Simulation summary

rhombohedral KZn₂(BO₃)Cl₂ in R32, S incorporated on the Cl sublattice, Δμ at the growth limit of lowest defect ΔH_f by r2SCAN with HSE06 band edges (remark: further charges may be stable) -> defect formation energy ΔH_D,q (q = 0, E_F = E_V) 2.05 eV, defect formation energy ΔH_D,q (q = -1, E_F = E_V) 4.98 eV
Cs2GeCl6 in Fm-3m, Al on Ge's site, in the growth that favours it most by r2SCAN+rVV10 with HSE06 band edges -> formation energy ΔE_f with the Fermi level at the center of the bandgap 0.88 eV
tetragonal Sr₂LaPt(101) surface in P4/nmm, terminated by a half layer of Sr, with Pt beneath by r2SCAN meta-GGA -> directionally averaged tensile surface stress 0.0 N/m
cubic SnTe₃O₈ in Ia3̄, Sn-on-Te antisite by DD-RSH-CAM (remark: further charges may be stable) -> trap level E_t − E_v (1−/0) 3.19 eV, trap depth E_c − E_t (1−/0) 2.62 eV, trap level E_t − E_v (2−/1−) 3.60 eV, trap depth E_c − E_t (2−/1−) 2.21 eV